compound	case	method	remark	result
a-InGaZnO4 model prepared by cooling at 270 K/ps	In atom (with a share of the trapped electrons; neighbours O at 2.12, 2.14 and 2.18 Å; nearest metal In at 2.90 Å; 3.11 Å from the defect) at interstitial H (charge -1; as a hydroxyl; nearest metals Ga at 2.5 Å, Ga at 2.6 Å, Zn at 2.6 Å, In at 2.7 Å and Ga at 2.8 Å)	r2SCAN	such values missed their lab check, which had only other elements; a learned potential made the glass; it may ionize in a larger cell; metals trap two of the electrons, and in HSE06 such forms are almost never as stable as charge +1; includes a lasting rearrangement of the glass	¹¹⁵In quadrupolar coupling constant C_Q -271 MHz; electric field gradient asymmetry parameter 0.16
amorphous In2O3 (a-In2O3)	In atom (bonded to 6 O at 2.12 to 2.36 Å), melt-quench model no. 4, without defects	HSE06 on r2SCAN geometries	such values missed their lab check, which had only other elements; a learned potential made the glass	¹¹⁵In quadrupolar coupling constant C_Q 210 MHz
amorphous multicomponent oxide with In, Ga and Zn cations in a mole ratio of 4:1:1	In atom (with a share of the trapped electrons; neighbours O at 2.09, 2.18, 2.23 and 2.49 Å; nearest metal Zn at 3.06 Å; 1.69 Å from the defect) at an O vacancy (charge 0; the missing O was bonded to 3 In and 1 Zn; nearest metals In at 1.7 Å, In at 2.1 Å, Zn at 2.3 Å, In at 2.4 Å and Zn at 3.3 Å)	r2SCAN	such values missed their lab check, which had only other elements; a learned potential made the glass; it may ionize in a larger cell	¹¹⁵In quadrupolar coupling constant C_Q 159 MHz; electric field gradient asymmetry parameter 0.47
amorphous In-Ga-Zn oxide (In:Ga:Zn = 3:1:1)	In atom (bonded to 5 O at 2.07 to 2.32 Å), defect-free, quenched sample 2	r2SCAN with semicore states	such values missed their lab check, which had only other elements; a learned potential made the glass	¹¹⁵In quadrupolar coupling constant C_Q 227 MHz
amorphous multicomponent oxide with In, Ga and Zn cations in a mole ratio of 4:2:3	In atom (bonded to 6 O; 2.65 Å from the defect) at an O vacancy holding one H (charge -1; as H on metal; the missing O was bonded to 1 In, 1 Ga and 1 Zn; nearest metals Ga at 1.4 Å, In at 1.8 Å, Zn at 2.2 Å, In at 3.2 Å and Zn at 3.3 Å)	LAK on r2SCAN geometries	such values missed their lab check, which had only other elements; a learned potential made the glass; it may ionize in a larger cell; metals trap two of the electrons, and in HSE06 such forms are almost never as stable as charge +1	¹¹⁵In quadrupolar coupling constant C_Q -133 MHz
amorphous In-Ga-Zn oxide (In:Ga:Zn = 10:1:1)	In atom (bonded to 6 O at 2.12 to 2.21 Å), defect-free, quenched sample 3	HSE06 on r2SCAN geometries	such values missed their lab check, which had only other elements; a learned potential made the glass	¹¹⁵In quadrupolar coupling constant C_Q 73 MHz
amorphous multicomponent oxide with In, Ga and Zn cations in a mole ratio of 3:1:2	In atom (bonded to 6 O at 2.08 to 2.54 Å), melt-quench model no. 7, without defects	LAK on r2SCAN geometries	such values missed their lab check, which had only other elements; a learned potential made the glass	¹¹⁵In quadrupolar coupling constant C_Q -147 MHz